Calculations on Ba6IrO2 (#15) with r²SCAN+rVV10 yield a second-order elastic constant C11 of 14.4 GPa, a second-order elastic constant C12 of 5.6 GPa, a second-order elastic constant C13 of 5.6 GPa, a second-order elastic constant C22 of 23.7 GPa, a second-order elastic constant C23 of 10.1 GPa and a second-order elastic constant C33 of 21.2 GPa.
With r²SCAN+rVV10, we obtain for Cs2ScGaTe4 (#70) an average atomic basin volume of cesium from Bader analysis of 42.3 Å^3, an average atomic basin volume of scandium from Bader analysis of 13.1 Å^3, an average atomic basin volume of gallium from Bader analysis of 17.6 Å^3 and an average atomic basin volume of tellurium from Bader analysis of 54.3 Å^3.
Calculations on Ca3HfZr2N6 (#12) with DFT (r2SCAN) yield a second-order elastic constant C46 of 14.5 GPa.
Calculations on Rh2Cm2O7 (Fd-3m) with DFT (r2SCAN) yield a total magnetic moment of 12 μB per formula unit, a magnetic polarization J of 1.03 T and a spin polarization P at the Fermi energy of 100 %.
With DFT (r2SCAN), we obtain for Ca3Pd2In2 (Pbcm) a bulk resistivity times mean free path along the axis where the product is largest of 55.1 ×10⁻¹⁶ Ω m².
Calculations on Fe5Pt (#123) with DFT (r2SCAN) yield a volume-specific absorption cross-section σ_abs/V of a small sphere in H₂O (400–700 nm) of 15 μm²/μm³ and a volume-specific absorption cross-section σ_abs/V of a small sphere in H₂O (700–1350 nm) of 5.1 μm²/μm³.
Calculations on BaAu2SnSe4 (#20) with r²SCAN+rVV10 yield a minimum Au–Se interatomic distance of 2.44 Å, a minimum Sn–Se interatomic distance of 2.57 Å and a minimum Ba–Se interatomic distance of 3.37 Å.
Calculations on Ac2(CN2)S2 (#12) with hybrid DFT (HSE06) yield a calculated band gap E_g of 4.08 eV.
With DFT (r2SCAN), we obtain for BaAuZn11 (C2/m) a spectral extent of optical hyperbolicity of 0.00 eV and an absorptive part ε_2 of the interband dielectric function averaged from 800 to 2500 nm of 57.
Calculations on TiCoAl2 (P4/mmm) with DFT (r2SCAN) yield an imaginary dielectric function ε_2 (interband only) at 3 eV of 14 and an imaginary dielectric function ε_2 (interband only) at 5 eV of 8.4.
Calculations on In2PoSe2 (I41md) with r²SCAN+rVV10 yield an E above hull of 1 meV/atom, an E_coh of 3.17 eV per atom, a volumetric mass density of 5.81 g/cm3 and a ΔE_f with SOC of -0.519 eV per atom.
With GW (G0W0 from r²SCAN), we obtain for Pb5Zr4TiO15 (#8) a spectral weight of the quasiparticle peak at the VBM of 0.77, a spectral weight of the quasiparticle peak at the CBM of 0.76 and a calculated electronic band gap E_g with SOC included of 4.40 eV.